Calculated properties

Mg2Ca2Se3S (space group Amm2) by LDA => formation energy -1.67 eV/atom